First-principles data

formula  space group  case  theory  remark  result
ZrB2  No. 191  vanadium incorporated on the Zr sublattice  RPBE on r2SCAN geometries  not checked against measurements; may not be converged with the cell's size  heat of solution of vanadium (references: bulk V and bulk Zr) 1.76 eV
gaseous Ge(NHMe)(NEtMe)  -  name: (ethylmethylamido)(methylamido)germanium  CCSD(T)//ωB97X-D3(BJ)  not checked against measurements  vertical ionization energy 7.96 eV; first adiabatic ionization energy 7.58 eV
(101) face of α-cristobalite (SiO2) bearing 4.9 single silanols (≡Si–OH) per square nanometre  -  reaction O-Ti(C5H5)(NMe2)2* + NH3 → O-Ti(C5H5)(NH2)(NMe2)* + HNMe2 (co-reactant's ligand exchange; following O-H* + TiCp(NMe2)3 → O-Ti(C5H5)(NMe2)2* + HNMe2; the grafted Ti is bonded to one O of the surface), in-plane supercell area of 1.63 nm²  HSE06-D3(BJ)//r2SCAN+rVV10  r2SCAN+rVV10 missed its lab check on barriers; a higher saddle may lie on the way  activation energy from the adsorbed state 1.09 eV; relative energy of the TS (separated reactants = 0) 0.34 eV; reverse activation barrier from an intermediate 0.38 eV; overall Ea (max. rise from any state to a later state, incl. desorption) 1.09 eV
planar-constrained hexagonal h-GaN with 25% of the cations replaced by Zn and 8.33% by W  -  fully relaxed, single Ga32Zn12W4N48 SQS  HSE06 on r2SCAN+rVV10 geometries  not checked against measurements  valence band offset relative to the wurtzite phase (anion-aligned) 0.25 eV; lowest unoccupied level relative to that of the wurtzite phase, aligned at the anions -0.45 eV
diamond cubic Si  No. 227  Pt–Li complex (Pt(Si)–Li(i)), charge -1, spin 1, about Cs symmetry, nucleus: Si with 4 Si at 2.35 to 2.36 Å, 3.82 Å from the atom with the most spin, mean of 2 alike  DD-PBE0 on HSE06 geometries  the ground state is unsure; sensitive to the k-mesh; rough, as it's sensitive to the k-mesh; the isotropic part lacks core polarization  Fermi-contact hyperfine coupling a for silicon-29 -14.1 MHz; ²⁹Si anisotropic hyperfine parameter b (with A∥ = a + 2b) -1.50 MHz
amorphous phase of In-Ga-Zn-O with 3:2:1 cation stoichiometry  -  Ga atom (bonded to 4 O at 1.83 to 1.88 Å) (the lower in coupling of 2 such), melt-quench model no. 3, without defects  LAK on r2SCAN geometries  such values missed their lab check; a learned potential made the glass  NQCC C_Q for Ga-71 15.4 MHz
CdMg3Te4  No. 215  Sb incorporated on the Mg sublattice (SbMg), ordered alloy  r2SCAN+rVV10 with HSE06 band edges  such peaks were too low in GaN  free-to-bound emission peak (radiative hole capture, initial q = 0) 0.93 eV
gas-phase ligand exchange between TaH(CH3)2Cl2 and AlH3 to form TaH2(CH3)Cl2 and AlH2(CH3)  -  -  transition-state theory with Eckart tunneling on PBE0-D3(BJ)//ωB97X-D3(BJ)  not checked against measurements; overstated, as the saddle lies below the reactants  log₁₀ of the rate coefficient in cm³ molecule⁻¹ s⁻¹ at 100 °C in the high-pressure limit -9.6; log₁₀ of the rate coefficient in cm³ molecule⁻¹ s⁻¹ at 200 °C in the high-pressure limit -10.2; log₁₀ of the rate coefficient in cm³ molecule⁻¹ s⁻¹ at 300 °C in the high-pressure limit -10.8; log₁₀ of the rate coefficient in cm³ molecule⁻¹ s⁻¹ at 400 °C in the high-pressure limit -11.2
beta-Si3N4  -  Ir incorporated on the Si sublattice (IrSi), charge -1, spin 1, about Cs symmetry, nucleus: N with 3 Si at 1.71 to 1.75 Å, 4.51 Å from the atom with the most spin, mean of 2 alike  PBEsol on HSE06 geometries  the ground state is unsure  a_iso(¹⁴N) 2.38 MHz; ¹⁴N dipolar HFCC A_dip (A∥ = A_iso + 2A_dip) 0.39 MHz; ¹⁴N nuclear quadrupole coupling constant -2.15 MHz; N↑ − N↓ in the atom's Voronoi cell 0.015 electrons
zinc blende AlSb  -  Ir incorporated on the Al sublattice (IrAl)  r2SCAN+rVV10  this charge state isn't settled  iridium Bader net charge at a total defect charge of -2 -0.77 e
clean Si(001)-(2×1) surface  -  reaction SiH2Cl2(g) → SiHCl2* + H* (dissociative adsorption; SiHCl2 goes to the Sb atom and H to the Si atom) at the two atoms of one dimer (bare Si and bare Sb), A = 2.36 nm² per surface cell  r2SCAN+rVV10  this method missed its lab check on barriers; a bare dimer is flat rather than buckled in some state; a lower path may exist; the saddle covers only part of the step  activation energy from the adsorbed state 0.35 eV; saddle-point energy relative to the separated reactants -0.14 eV
pre-reaction complex of the gas-phase protolysis In(CH3)2Cl + HCl → In(CH3)Cl2 + CH4  -  spin multiplicity 1  ωB97X-D3(BJ)  -  entropy with respect to the infinitely separated reactants (298 K, 1 bar) -125.6 J/(mol K); Hirshfeld group charge Q of the atoms originating from the first reactant -0.08 e